DFT results

crystal	symmetry	case	functional	remark	result
calcium aluminum niobium oxide Ca2AlNbO6	P21/c, No. 14	(010) face, 8.1 Å thin film	DFT-r2SCAN	-	calculated direct gap Eg,dir 3.104 eV
La2Al4SnSi3	Amm2	-	PET-OMat-S (machine-learned potential)	doubtful: it relaxed to a cell whose proportions differ from the given one's by over 8%	Hill shear modulus 17.58 GPa; Young's modulus (Voigt–Reuss–Hill average) 48.56 GPa; highest Γ-point phonon frequency of the simulation cell 334.8 cm-1; alloy formation enthalpy from the I4/mmm parent compounds LaAl2Si2 and LaAl2Sn2 24.46 meV/atom; VRH Poisson's ratio 0.382; vL (polycrystal) 4.443 km/s
yttrium cobalt gallium germanide Y2Co4GaGe3	C222, No. 21	Sn_Ge (4-fold site), 1 in every 9 substituted	r2SCAN+SOC	-	substitution energy E_sub 0.74 eV
Ta-Mo compound Ta6Mo	R-3, No. 148	(10-10) face, 10.5 Å thin film	DFT-HSE06	-	vacuum work function 4.39 eV